Q: What does DFT (PBEsol) give for the Al₂CS(112̄0) surface (#160) (8.6 Å thin film) (remark: doubtful: it includes the strain energy of another functional's geometry)?
A: The surface formation energy is 1.30 J/m^2.

Q: What does DFT (PBE) give for ordered Ga₀.₅Al₀.₅N (#156)?
A: The lattice parameter a is 3.174 angstrom, the unit-cell edge length c is 5.146 angstrom, the ρ is 4.614 g/cm³, the mean distance to the closest neighbouring atom is 1.923 angstrom and the shortest interatomic distance is 1.909 angstrom.

Q: What does DFT (PBEsol) give for the Pt2Mo-type VNi₂(0 1 0) surface (5.3 Å thin film)?
A: The surface formation energy is 3.27 J/m^2.

As measured, SiC (hexagonal, P63mc) has a mean surface energy of 3 J/m².
Q: What does DFT (PBEsol) give for the (10-10) surface of SiC (P63/mmc) (9.9 Å film) (remark: doubtful: it includes the strain energy of another functional's geometry)?
A: The surface formation energy is 3.29 J/m^2.

Q: What does HSE06 hybrid DFT give for a neutral C interstitial in rock-salt BaTe (Fm-3m) (32-atom cell)?
A: The calculated largest energy gap near the Fermi level is 1.853 eV, the calculated HOMO-LUMO energy gap ΔEHL is 1.853 eV, the total magnetic moment per cell is 2 μ_B and the maximum local spin moment is 0.722 μ_B.

Q: What does PBE+D3(BJ) give for CuPt-ordered Ga₀.₅Al₀.₅As (remark: doubtful: it includes the strain energy of another functional's geometry)?
A: The E_form is -0.36 eV atom⁻¹.

Task: estimate the GFN1-xTB (tight binding) result for ordered InP₀.₅As₀.₅ (#156).
Answer: cell volume per atom 27.3 Å³ per atom

Task: estimate the DFT (PBEsol) result for the neutral niobium self-interstitial (Nbᵢ) in Nb₅Te₄ (#87) (in the tellurium-rich limit, using a cell of 27 atoms).
Answer: formation energy 4.06 eV